MoLiO2 [R-3m] by r2SCAN+U, an upper bound → polar well depth 0.0 meV/atom, energy barrier for polarization reversal 0.0 meV/atom